Computed values

LaMgPd intermetallic (space group P6̄2m, #189), (112̄0) surface plane by r2SCAN -> specific surface energy 0.92 J/m²
ZrGe₂ (zirconium digermanide) (space group Cmcm, #63), (021) surface plane by PBEsol -> specific surface energy 1.29 J/m²
Ni2CuIn (space group Fm-3m), (111) surface, no spin by r2SCAN -> specific surface energy 1.75 J/m²
titanium niobium carbide TiNb₂C₂ (space group R3̄m, #166), (011̄8) surface plane by r2SCAN -> specific surface energy 2.45 J/m²
(112̄2)-oriented AlB2-type ThAl₂ surface by LDA -> specific surface energy 1.58 J/m²
(001)-oriented Ta₃O₆N surface (space group Cm, #8) by r2SCAN -> specific surface energy 1.00 J/m²
Nb₄Ni₅Sn₅ intermetallic (space group I4̄, #82), (130) surface plane, no spin by r2SCAN -> specific surface energy 1.91 J/m²
MnZrO3 (space group R3c), (02-21) surface by r2SCAN -> specific surface energy 1.55 J/m²